First-principles data

Compound & Symmetry & System & Method & Formation enthalpy [eV] \\
\hline
Ba$_4$La$_3$YTe$_8$ & R$\bar{3}$m & neutral La self-interstitial ($\mathrm{La_{i}}$), supercell size: 32 atoms, reference: pure elements & r2SCAN+rVV10 & 3.04 \\